First-principles data

Calculations on Mg4Sn3S7 (Imm2, orthorhombic) (at p = 1 GPa) with GW (G0W0@r²SCAN) yield a calculated band gap of 0.60 eV.
With DFT-HSE06, we obtain for BaAu2SiSe4 (I222, orthorhombic) a calculated band gap of 1.65 eV.